At the revTPSS level, Ti₄Pt₄AlInSb₂ [No. 82] (remark: doubtful: it includes the strain energy of another functional's geometry) shows an energy of mixing from Ti2Pt2InSb and Ti2Pt2AlSb in the I-42d structure of -1.416 meV/atom.